Computed values

compound; space group; system; functional; remark; result
Cu2PdSn; Pmn2_1; neutral point defect Pd(Sn), cell size N_atoms = 32; r2SCAN meta-GGA; -; N(E) within ~0.4 eV of EF 0.356 states/eV per atom
VHf2TaC4; R-3m; neutral point defect N(i), 32-atom supercell, referenced to the pure elements; WC; doubtful: it includes the strain energy of another functional's geometry; energy of formation 1.46 eV
orthorhombic RuB2(100) surface; -; d_slab = 10.0 Å; PET-OMat-S (machine-learned potential); -; surface energy σ 2.39 J m⁻²
PdCu5(100) surface; Cmmm; d_slab = 5.5 Å; DFT (PBEsol); -; surface energy σ 1.85 J m⁻²